Simulation summary

At the GGA-PBEsol level, Sc4YN5 (R-3m) shows a mass per unit volume of 4.771 g/cm3, an avg. NN distance r_NN of 2.267 Å, a cell length a of 3.219 Å, a unit cell dimension c of 39.42 Å and an average nearest-neighbor distance at the 6-coordinate Y site of 2.355 Å.
At the GGA-PBEsol level, Sc5AlN6 (P-6m2, #187) shows a low-frequency dielectric constant of 26.5.
According to r²SCAN, Ta3V3B8 (Cm, #8) (-3.6% isotropic strain within the (001) plane) has a cell length a of 13.51 Å, a unit-cell parameter b of 2.945 Å, a unit cell dimension c of 6.500 Å, a mass per unit volume of 10.29 g/cm3, an avg. NN distance r_NN of 1.963 Å and a shortest Ta–X distance (X in the first shell) of 2.272 Å.
At the GGA-PBE level, zinc-blende SnC (F-43m) shows a mean atomic volume of 16.7 A^3/atom.
At the GGA-PBEsol level, ZrHf2NbN4 (Cmmm) (+1.2% uniaxial strain along [010]) shows a cell length a of 6.320 Å, a unit-cell parameter b of 9.074 Å, a unit cell dimension c of 3.162 Å, a mass per unit volume of 10.94 g/cm3, an avg. NN distance r_NN of 2.233 Å and a shortest Hf–X distance (X in the first shell) of 2.235 Å.
At the MACE-MPA-0 (machine-learned potential) level, Hf2Zr4C3N3 (Cm) shows a frequency of the lowest Γ-point optical mode (negative values denote imaginary frequencies) of 105.1 cm^-1.
According to GGA-PBEsol, MnZnS2 (P-3m1, #164) (remark: not the ground state) has a frequency of the lowest Γ-point optical mode (negative values denote imaginary frequencies) of 82.53 cm^-1.
According to GW (G0W0@PBE), ordered Si0.5Ge0.5 (P3m1, #156) has a theoretical bandgap energy of 0.84 eV. In experiments on Si0.5Ge0.5 (alloy, amorphous), the optical gap is 1.43 eV (film, hydrogenated a-Si,Ge:H, about 50 at.% Ge, magnetron sputtered, Tauc plot).
According to GFN1-xTB (tight binding), ordered InP0.25As0.5Sb0.25 (Amm2, #38) has a mean atomic volume of 29.2 A^3/atom.
At the GGA-PBE level, NiCu3 (R-3m, #166) shows a DOS within ~0.2 eV of E_F of 0.535 states/eV per atom and a ⟨v_F⟩ of 5.300 10⁵ m/s.
At the PBE+D3(BJ) level, BeZnSeTe (Pmm2) (+1.2% biaxial strain in the (100) plane) shows a cell length a of 3.922 Å, a unit-cell parameter b of 4.006 Å, a unit cell dimension c of 5.788 Å, a mass per unit volume of 5.131 g/cm3, an avg. NN distance r_NN of 2.467 Å and a shortest Se–X distance (X in the first shell) of 2.425 Å.
At the GFN1-xTB (tight binding) level, ordered In0.25Ga0.25Al0.5P (Cm, #8) shows a mean atomic volume of 22.7 A^3/atom.